DFT results

SevenNet-l3i5 (machine-learned potential) run on ZnInSn [F4̄3m, #216], Ga at the Zn position (GaZn), 1/8 substitution finished: substitution energy = 0.09 eV
MACE-MPA-0 (machine-learned potential) run on YRuO₃(001) surface [Pnma, #62], 5.1 Å thin film finished: surface energy = 1.28 J/m2
EAM (force field) run on ZrTa₂Al₄ [I4/mmm, #139] finished: bulk modulus = 119 GPa
DFT-PBEsol run on Ca₆Pt₅Ag(010) surface [Cmmm, #65], 22.0 Å thin film (remark: doubtful: the k-mesh, or the interpolation on it, may be too coarse) finished: density of states within about 0.2 eV of the Fermi level = 0.203 states/eV per atom
DFT-r2SCAN run on Rb₂VCl₃F(100) surface [Immm, #71], 10.5 Å thin film (remark: not the ground state) finished: electron affinity = 1.50 eV
GFN1-xTB (tight binding) run on Ge₂Si₃C₃ [Amm2, #38] finished: density of states within about 0.4 eV of the Fermi level = 0.096 states/eV per atom
DFT-HSE06 run on ordered Ga₀.₆₂₅Al₀.₃₇₅P [Cm, #8], Ge at the P position (GeP) (site 4 of 8), 1/16 substitution (remark: doubtful: it includes the strain energy of another functional's geometry) finished: substitution energy = 2.20 eV
DFT-PBEsol run on AuInSb(110) surface [F4̄3m, #216], 4.7 Å thin film finished: surface energy = 0.48 J/m2
DFT-HSE06 run on CoSb2-type iridium dinitride, P at the N position (PN) (site 1 of 2), 1/32 substitution (remark: doubtful: it includes the strain energy of another functional's geometry) finished: substitution energy = -0.51 eV
TM run on BaAuGe, (11-20) film, about 9 Å thick (on the ordered crystal's own axes), with La for the outermost Ba finished: work function = 3.68 eV
DFT-r2SCAN run on V₄ZnAlC₂(112̄0) surface [P6̄m2, #187], 4.3 Å thin film finished: surface energy = 2.70 J/m2
DFT-PBEsol run on Cu8P [I4/mmm], neutral P-on-Cu antisite (next to 10 Cu and 2 P), 27-atom cell finished: density of states within about 0.4 eV of the Fermi level = 0.322 states/eV per atom
DFT-HSE06 run on Ti₂Ni₂Al(100) surface [P4/mbm, #127], 13.4 Å thin film finished: density of states within about 0.2 eV of the Fermi level = 0.572 states/eV per atom
DFT-HSE06 run on Au₄In₂Sb(0001) surface [R3̄m, #166], 13.2 Å thin film (remark: doubtful: it includes the strain energy of another functional's geometry) finished: surface energy = 0.79 J/m2
DFT-HSE06 run on monocalcium dialuminate [C2/c, #15], Ge at the O position (GeO) (site 1 of 4), 1/28 substitution finished: lattice constant a = 13.18 Å, lattice constant b = 9.030 Å, lattice constant c = 5.355 Å, mean distance from the doped site to its 2 nearest neighbours = 2.315 Å, change in volume per atom = 3.807 %
DFT-HSE06 run on SrHOI [P6₃mc, #186] finished: formation energy = -1.97 eV/atom
vdW-DF2 run on alpha-PbCl2-type manganous fluoride(001) surface, 10.3 Å thin film (remark: not the ground state) finished: largest spin moment on one atom = 4.557 μB
r2SCAN+SOC run on Cu3Au-type Pt₃In, Ge at the In position (GeIn), 1/8 substitution finished: density of states within about 0.4 eV of the Fermi level = 0.618 states/eV per atom
r2SCAN+rVV10 run on MgYAlGe₂ [P3m1, #156], As at the Ge position (AsGe) (next to 1 Al, 3 Mg and 3 Y), 1/12 substitution (remark: doubtful) finished: density of states within about 0.4 eV of the Fermi level = 0.153 states/eV per atom
r2SCAN+D3(BJ) run on RbKSe5 [Cm], (010) surface, 21.0 Å film finished: surface energy = 0.38 J/m2
DFT-HSE06 run on La₂OS₂(010) surface [Cmc2₁, #36], 15.3 Å thin film finished: electron affinity = 2.36 eV
DFT-r2SCAN run on Mg₃SeTe₂(010) surface [Cc, #9], 6.7 Å thin film finished: ionization energy = 5.83 eV
DFT-r2SCAN run on Pd₉Sn₂Pb [P3̄m1, #164] finished: formation energy = -0.44 eV/atom
rev-vdW-DF2 run on SnSiTe₃ [P3̄1m, #162] finished: density of states within about 0.4 eV of the Fermi level = 0.362 states/eV per atom